crystal & space group & system & method & remark & result \\
\hline
pristine am-InGaZnO4 surface & - & C atom (bonded to 3 H and C; 0.5 Å above the adsorbate-free surface's top heavy atom; one of 3 alike) of intact adsorbed Si(OEt)4, adsorbed at an areal density of 0.86/nm² & r²SCAN ΔSCF on r²SCAN+rVV10 geometries & not checked against measurements; one small patch, and a learned potential made the glass; at best metastable, as a reacted form is lower & core-level C 1s binding-energy shift (relative to C bonded to 3 H and C in gaseous Si(OEt)4) -0.23 eV; initial-state part of the C 1s shift (relative to C bonded to 3 H and C in gaseous Si(OEt)4) 0.94 eV; final-state (screening) part of the C 1s shift (relative to C bonded to 3 H and C in gaseous Si(OEt)4) -1.17 eV \\
T-phase (P42/nmc) Hf0.5Zr0.5O2 (100) film with 8 layers of metal ions and vacuum on both sides & - & hkl for a 3.6 × 3.6 × 5.2 Å cell, Hf/Zr planes alternating, 1 × (O → NH) per face per 37 Å² & one-shot HSE06 on r²SCAN+rVV10 orbitals and geometries & not checked against measurements; the film left that phase as it relaxed, and what it became depends on the search & excess energy normalised to surface area, averaged over both sides, taking the crystal and free NH3 and H2O at 0 K as zero 1.663 J m⁻²; formation energy relative to bulk monoclinic P21/c and gas-phase NH3 and H2O at 0 K 606.9 meV per cation \\
cubic diamond (carbon) & - & substitutional Ga dopant, lowest formation energy configuration for each q & HSE06 hybrid DFT & - & (0/-1) charge transition level above the VBM at -1.5% hydrostatic volume change 1.010 eV; (0/-1) charge transition level above the VBM at +1.5% hydrostatic volume change 1.001 eV; Ev-referenced 0/-1 charge-state transition energy at -2% biaxial strain in the (001) plane, most favourable orientation 0.955 eV; Ev-referenced 0/-1 charge-state transition energy at +2% biaxial strain in the (001) plane, most favourable orientation 0.810 eV; (0/-1) charge transition level above the VBM at -1% strain under uniaxial stress along [110], most favorable defect orientation 1.007 eV; (0/-1) charge transition level above the VBM at +1% strain under uniaxial stress along [110], most favorable defect orientation 0.972 eV \\
amorphous In-Ga-Zn-O (In:Ga:Zn = 3:1:2) & - & O atom (neighbours Ga at 1.90 Å (which has 5 O), In at 2.04 Å (5 O), In at 2.20 Å (6 O)), melt-quench model no. 2, without defects, 1 eV smearing, energy calibration from the experimental ZnO peak position & r²SCAN with a full core hole & not checked against measurements; a learned potential made the glass & absolute height of the 1st of 4 peaks in the oxygen K-edge absorption spectrum 0.77 Mb; σ_peak (O K-edge, 2nd of 4 peaks) 1.09 Mb; O K-edge NEXAFS cross section at the 3rd of 4 maxima 0.46 Mb; O K-edge absorption cross section at the 4th of 4 peaks 0.31 Mb \\
Al dissolved interstitially in a-SiCN:H with 39% H & - & net charge +1, Fermi energy at midgap, cell average over ground-state sites & DD-PBE0 on r²SCAN geometries & not checked against measurements; the glass is a bond-switching model; the glass settled further in some cells & solution energy referenced to the isolated Al atom -3.25 eV \\
carborundum & No. 186 & 4H, uniaxial tensile stress along [0001] & r2SCAN meta-GGA & - & ρv² of the slowest elastic wave at 12.5% elongation 110.3 GPa \\
gaseous ethanethiol (EtSH) & - & C atom (bonded to 3 H and C), free molecule & PBEsol ΔSCF on r²SCAN+rVV10 geometries & - & C 1s binding energy (referenced to the vacuum level, calibrated to one measured line) 290.92 eV; carbon 1s core-electron binding energy shift (ΔCEBE) from C bonded to 4 H in gaseous CH4 0.08 eV \\
SiBrCl3 adsorbed on Si-terminated NbSi2(10-12) & - & - & rev-vdW-DF2 & this method missed its lab check & binding energy to the surface (negative if bound) -0.44 eV; formation energy (gas-phase reference states: HCl, SiH4, HBr, H2) -3.55 eV \\
elemental silicon & - & Y in an interstitial position, M_tot = 1 μ_B at q = +2, M_tot = 2 μ_B at q = +1 & r²SCAN + one-dimensional multiphonon theory with HSE06 coupling & the spin is unsure; from an extrapolated curve; other routes probably dominate; such values missed their lab check badly, and real capture can be far faster & σp(T = 300 K) for direct multiphonon capture of a hole at a defect of charge +1 1.7e-21 cm² \\
monoclinic (P21/c) ZrO2 with Ag on 6.25% of the cation sites and compensating vacancies on 4.69% of the O sites & - & stress-free, one quasi-random Zr30Ag2O61 cell & r²SCAN+rVV10 & - & effective number of nearest neighbors of Ag 3.6; mean bond length of silver atoms 2.266 Å; effective number of nearest neighbors of Zr 6.5; mean bond length of zirconium atoms 2.132 Å; effective number of nearest neighbors of O 3.3; mean bond length of oxygen atoms 2.135 Å \\
alpha-quartz silicon(IV) oxide & No. 154 & F in an interstitial position adjacent to H in an interstitial position, charge +1, spin 1/2, about C1 symmetry, nucleus: Si with 4 O at 1.60 to 1.63 Å, 3.06 Å from the atom with the most spin & HSE06 hybrid DFT & HSE06, which gave the structure, may spread the hole too far; the isotropic part lacks core polarization & ²⁹Si Fermi contact term 1.79 MHz; ²⁹Si dipolar hyperfine coupling T (A∥ = a_iso + 2T) -0.67 MHz \\
tetragonal (P42/nmc) ZrO2 with Y on 6.25% of the cation sites and compensating vacancies on 1.56% of the O sites & - & clamped to the polar phase's (001) plane at -3% biaxial strain, in its own lowest orientation, one quasi-random Zr30Y2O63 cell & r²SCAN+rVV10 & - & volume per cation site 32.97 Å^3; average biaxial film stress σf (compressive negative) -8.7 GPa \\
amorphous In-Ga-Zn oxide (In:Ga:Zn = 1:2:1) & - & Zn atom (bonded to 4 O; to 5 O without the defect; 3.51 Å from the defect) at an O vacancy (charge 0; the missing O was bonded to 1 In, 2 Ga and 1 Zn; nearest metals Ga at 1.6 Å, In at 1.6 Å, Zn at 1.9 Å, Ga at 3.2 Å and Ga at 3.2 Å) & r2SCAN meta-GGA & not checked against measurements; a learned potential made the glass; includes a lasting rearrangement of the glass; with the core hole its sign may differ & initial-state Zn 1s core-level binding energy shift relative to the Zn average in the defect-free film 0.04 eV; ΔEB(Zn 1s, initial state) with respect to the same site in the defect-free cell 0.16 eV \\
clean Co(0001) & - & MoO2Cl2 adsorbed on a full inhibitor layer of acetylacetone (enol) (bound by Hacac → C5H7O2* + ½ H2; 2.7 per nm²), in-plane cell area 1.47 nm² & optB88-vdW//r²SCAN+rVV10 & not checked against measurements; the adsorbed precursor is ionized, so this holds only at about one per cell & molecular adsorption energy (negative if bound) -0.61 eV \\
reaction Ta((CH3)3CN)(CH3NCH2)(N(CH3)2)2* → Ta((CH3)3CN)(N(CH3)2)2* + CH3NCH2* on N-terminated ε-TaN(10-11) & - & - & rev-vdW-DF2 & - & length of the breaking Ta-N bond in the transition state 2.80 Å; modulus of the imaginary harmonic frequency of the transition structure on a rigid slab 138 cm^-1; net Bader charge of the adsorbate at the transition state -0.44 e; ΔE_ZPE‡ for the forward reaction -0.02 eV \\
gaseous (CH3)2NCHCH2N(CH3)2 & - & - & ωB97M-V//ωB97X-D3(BJ) & not checked against measurements; the ion is at best metastable & EA_adiab -0.06 eV \\
am-Al2O3 with 7.2 F per nm² of surface & - & ligand transfer F* + BCl3 → Cl* + BFCl2, which hands Cl to a top Al atom (originally bonded to 2 O and 2 F), 1.11 nm² slab cell & RPBE//r²SCAN+rVV10 & r2SCAN+rVV10 missed its lab check on barriers; a barrierless path may exist; a lower path may exist; one patch of a glass that a learned potential made; the surface is metastable, as it has a lower form & activation barrier relative to the adsorbed state 0.32 eV; energy of the transition state relative to the isolated reactants 0.48 eV; ETS − E_products(ads) 0.70 eV; effective barrier including desorption, defined as the largest rise from any state to a later state 0.48 eV \\
AlN(10-10), with one NH2 on each top Al and one H on each top N & - & reaction N-H* + N-AlMe2* → (N)2AlMe* + CH4 (later ligand exchange; following N-H* + AlMe3 → N-AlMe2* + CH4; the grafted Al is bonded to one N and one NH2 of the surface), 0.93 nm² cell & r²SCAN+rVV10 & - & Bader partial charge of the reacting aluminum atom at the transition state 2.45 e; Bader partial charge of the reacting carbon atom at the transition state -0.57 e \\
HCl adsorbed on β-Si3N4(0001) with 6.0 Cl and 6.0 NH per nm² & - & coverage 0.67 per nm², intact & HSE06-D3//r²SCAN+rVV10 & not checked against measurements & ΔE_ads (negative means binding) -0.18 eV \\
SrGa2 & P6/mmm & r2SCAN structure & DFT (PBEsol) & - & ρλ along the a axis at constant λ 16.6 ×10⁻¹⁶ Ω m²; ρ₀λ product along c (constant mean free path approximation) 36.4 ×10⁻¹⁶ Ω m²; ρλ (constant λ, from direction-averaged σ) 20.2 ×10⁻¹⁶ Ω m² \\
Cl loss from SiH2Cl* to give SiH2* and Cl* on Si-terminated C49-TiSi2(021) (a axis shortest, b axis longest) & - & - & r²SCAN+rVV10//rev-vdW-DF2 & not checked against measurements & energy change of the surface reaction, each species adsorbed on its own -0.45 eV \\
EtSH adsorbed on TiN(111), with a full layer of O in the places of the next N, and H on one O in three & - & associative (non-dissociative) adsorption at 1.08 nm⁻² & RPA@PBEsol//r²SCAN+rVV10 & not checked against measurements; an idealized termination & ΔE_ads (negative means binding) -0.56 eV \\
N-doped tetragonal (P42/nmc) ZrO2 with N on 3.12% of anion sites and charge-compensating O vacancies on 1.56% of O sites & - & variable-cell relaxation to zero stress, Zr32O61N2 supercell & r2SCAN meta-GGA & not checked against measurements & theoretical electronic band gap (counting any defect levels) 3.99 eV \\
gas-phase dissociative ionization e⁻ + Al(acac) → Al + acac⁺ (rearranged) + 2 e⁻ & - & acac: acetylacetonato & ωB97M-V//ωB97X-D3(BJ) & not checked against measurements & 0 K thermochemical limit for the reaction 13.50 eV \\